Ca₂La₂Zn₂Al (space group R3m), 4 + 4 superlattice by PET-OMat-S (machine-learned potential) => compression modulus 31 GPa
GdIr₃C (space group Pm3̄m) by PET-OMat-S (machine-learned potential) => compression modulus 230 GPa
Ir₂SnPb (space group P6̄m2) by PET-OMat-S (machine-learned potential) => compression modulus 132 GPa
InGaAs₂ (space group P3m1), 1 + 1 superlattice by LDA => compression modulus 66 GPa
Cr₂TiTe₂Se₂ (space group P2₁/m), 2 + 2 superlattice by PET-OMat-S (machine-learned potential) => compression modulus 48 GPa
AgAuCu₄ (space group C2/m), 2 + 2 superlattice by MACE-MPA-0 (machine-learned potential) => compression modulus 121 GPa
Cs₂MnCdBr₆ (space group P3̄m1), 1 + 1 superlattice by PBEsol => compression modulus 14 GPa
HoOH (space group F4̄3m) by SOGGA11 (remark: doubtful: the cell isn't fully relaxed) => compression modulus 71 GPa